Computed values

crystal	space group	case	theory	remark	hole effective mass m_h* harmonically averaged over directions [mₑ]
SiO2	Cc, #9	uniaxially strained by -3.6% along [010], zero transverse strain	r²SCAN	doubtful	2.531